Computed values

Calculations on Os on Ga's site in zinc-blende GaAs (F-43m) (charge 0, spin 1/2, about C3v symmetry, nucleus: Os with 4 As at 2.38 to 2.40 Å, part of the defect and with the most spin) with PBEsol on HSE06 geometries (remark: transition-metal guests' couplings missed their lab check; sensitive to the k-mesh; the orbital term is left out, and may be large; the isotropic part lacks core polarization) yield an axial ¹⁸⁹Os hyperfine coupling b (A∥ = a + 2b) of 69.2 MHz.